Simulation summary

## Ti5WRu4 (P4/mmm), neutral Ti-on-W antisite, 40-atom cell
PBEsol results
mean density of states in a window of roughly ±0.4 eV centred on E_F: 0.515 states/eV per atom

## AlNi2 (Pnma, no. 62)
vdW-DF2 results
mean density of states in a window of roughly ±0.4 eV centred on E_F: 0.596 states/eV per atom